Simulation summary

formula; system; functional; remark; result
single gas-phase pair of neutral Cu and Rb atoms; lowest electronic state found, relative to the separated-atom limit; scalar-relativistic PBE0; not checked against measurements; "interatomic potential at 0.25 Å 10878.2 eV; interatomic potential at 0.3 Å 7105.6 eV; interatomic potential at 0.35 Å 4712.0 eV; interatomic potential at 0.4 Å 3276.1 eV; interatomic potential at 0.45 Å 2353.7 eV; interatomic potential at 0.5 Å 1713.6 eV"
cyclo[C(C)CHCHCHCH] adsorbed on Ir(111); -; rev-vdW-DF2; this method missed its lab check; formation energy (reference species: CH4(g), H2(g)) 5.72 eV
substitutional Ge at the Ti site 4.2 Å below the Al-terminated γ-TiAl(110) surface; indexed on the four-atom unit cell; RPBE on rescaled rev-vdW-DF2 geometries; the same calculation in rev-vdW-DF2 missed its lab check on pure metals; formation energy of substitutional Ge on the Ti site (referenced to the elemental solids) 0.16 eV
BCl3 + clean bixbyite Y2O3(111) system; associative (non-dissociative) adsorption at 0.52 nm⁻²; r2SCAN+rVV10; at best metastable, as a reacted form is lower in r2SCAN+rVV10; "net Bader charge of the adsorbate -0.04 e; adsorbate-induced shift of the vacuum level 0.65 eV"
amorphous InGaZnO4 with 6.9 OH per nm²; "reaction O-H* + O-ZrCl3* → (O)2ZrCl2* + HCl (later ligand exchange; following O-H* + ZrCl4 → O-ZrCl3* + HCl; the grafted Zr is bonded to one O and one OH of the surface), 1.16 nm² cell"; ωB97M-V//r2SCAN+rVV10; "not checked against measurements; one patch of a glass that a learned potential made"; ΔE_rxn (separated products) 1.43 eV
MeOH adsorbed on α-quartz SiO2(0001) with 9.7 geminal silanols per nm²; associative (non-dissociative) adsorption at 0.70 nm⁻²; ωB97M-V//r2SCAN+rVV10; the same calculation in r2SCAN+rVV10 missed its lab check; ΔE_ads (negative means binding) -0.55 eV
perovskite cell of 8 SrTiO3 units with 4 of its strontium atoms replaced by calcium; one quasi-random cell, (110) film clamped to the lattice of SrRuO3, space group Pm; LDA; "not checked against measurements; functionals give different space groups; for one orientation of the dopants"; "mean in-plane stress (positive for tension) 4.2 GPa; biaxial strain ε (ε > 0 for tension) 1.09 %"
bare W(110) substrate; ordered monolayer of the amine C12H27N (R-NH2 → RNH2*, R = dodecyl), areal density 4.04 nm⁻², 2-molecule supercell; rev-vdW-DF2; this kind of calculation missed its lab check; z_max(molecules) − z_max(uncoated surface), excluding H atoms 12.7 Å
gaseous Ti(OtBu)3; name: tris(tert-butoxo)titanium; ωB97M-V without VV10//ωB97X-D3(BJ); -; net dipole moment 1.19 D
gaseous SiEt2Cl; name: chlorodiethylsilicon; ωB97X-D3(BJ); -; "charge on the Si atom from Hirshfeld population analysis (HPA) 0.28 e; Hirshfeld charge per ethyl ligand -0.06 e; charge on the Cl atom from Hirshfeld population analysis (HPA) -0.16 e; Hirshfeld ρs(Si) 0.72; Hirshfeld spin population on each ethyl ligand 0.1; Hirshfeld ρs(Cl) 0.09"
anosovite-type tantalum(V) nitride; Mo_Ta, occupying 8f with 6 N neighbours at an average 2.09 Å; r2SCAN with HSE06 band edges; a charge may not be stable; "zero-phonon line for hole capture in charge state 0 1.77 eV; Franck–Condon relaxation energy on hole trapping by the 0 charge state 0.46 eV; average phonon energy ⟨ħω⟩ for hole trapping at a defect of charge 0 72 meV; lower limit of the Huang-Rhys parameter for hole capture at q = 0 6.4; ΔEb (classical, nonradiative hole capture, q = 0) 0.92 eV; emission linewidth at room temperature for hole capture by the 0 charge state 0.46 eV"
Mg-doped Mo(110) with 0.25 ML Mg substituted in the surface layer; -; r2SCAN+rVV10; the added element's arrangement is assumed; work function φ 4.46 eV
CH3CCH adsorbate on the mixed molybdenum/nitrogen termination of beta-Mo2N(001); -; optB88-vdW//rev-vdW-DF2; the same calculation in rev-vdW-DF2 missed its lab check on binding energies; "free energy of adsorption with harmonic vibrational contributions at 200 °C and 10 Pa -1.38 eV; free energy of adsorption with harmonic vibrational contributions at 300 °C and 10 Pa -1.10 eV; free energy of adsorption with harmonic vibrational contributions at 400 °C and 10 Pa -0.82 eV"
bare Cu(111) substrate; ordered monolayer of the amine C4H11N (R-NH2 → RNH2*, R = butyl), areal density 5.21 nm⁻², 2-molecule supercell; BEEF-vdW on rev-vdW-DF2 geometries; not checked against measurements; WF of the uncoated surface 4.99 eV
CrB-type yttrium monosilicide; at the r2SCAN equilibrium geometry, lattice constants ordered c < a < b; LAK + Boltzmann transport with a constant mean free path; not checked against measurements; "[ρ(B) − ρ(0)]/ρ(0) (orbital, B ⊥ J, mean of three axes, Bλ = 100 T nm) 0.64 %; [ρ(B) − ρ(0)]/ρ(0) (orbital, B ⊥ J, mean of three axes, Bλ = 1000 T nm) 28 %; longitudinal orbital MR ratio [ρ(B) − ρ(0)]/ρ(0) at Bℓ = 100 T nm, three-axis mean 0.35 %; longitudinal orbital MR ratio [ρ(B) − ρ(0)]/ρ(0) at Bℓ = 1000 T nm, three-axis mean 17 %"
the aqueous cleavage of the Sn-N bond of Sn(OH)3-NHSn(OH)3 (a cluster model of the oxidised surface of a nitride of Sn) by water; 3 further explicit waters, in pure water, hydrolysis; ωB97M-V/SMD//B3LYP-D4; "this method missed its lab check; includes the metal's uptake of water; the metal may hold too few waters; forms with a further bridge, which can be much lower, were left out"; "reactant complex (RC) electronic energy relative to infinitely separated reactants -173.0 kJ/mol; electronic barrier to Sn–N bond scission measured from the separated reactants -115.4 kJ/mol; ΔEel(separated reactants → product complex) -172.9 kJ/mol"